SiGe3S8 [P1] was studied in HSE06+D3(BJ) (remark: doubtful: it includes the strain energy of another functional's geometry), where its mixing energy relative to SiS₂ and GeS₂ in the P21/c structure equals 0.705 meV atom⁻¹.